DFT results

Task: estimate the r2SCAN+rVV10 result for N-doped 2H-MoS₂ (P63/mmc, 6.25% of S sites substituted, 2.3×10²¹ cm⁻³) (bulk layered crystal, periodic array of neutral dopants, at the undoped r2SCAN+rVV10 lattice, site symmetry 3m) (remark: not checked against measurements).
Answer: mean nearest-neighbor distance of N 1.997 Å, displacement of N from the lattice site 0.55 Å and mean nearest-neighbor distance of the replaced atom in the undoped host 2.405 Å